Simulation summary

Calculations on RbAlMo2O8 [P-3] with r2SCAN yield a calculated density of 3.61 g/cm³, a signed distance to the hull of all other phases (positive above) of -20 meV/atom and a cohesive energy (E_coh) of 5.64 eV/atom. As measured, MoB2 (P6/mmm) has a density of 7.78 g/cm³ (AlB2 type, X-ray density) and a cohesive energy of 6.55 eV per atom (hexagonal, atomization energy from thermochemical data at 298 K). Calculations on α-molybdenum diboride with r2SCAN yield a calculated density of 7.45 g/cm³, a signed distance to the hull of all other phases (positive above) of 178 meV/atom, a cohesive energy (E_coh) of 6.28 eV/atom and a DOS at the Fermi level of 0.49 per eV per atom.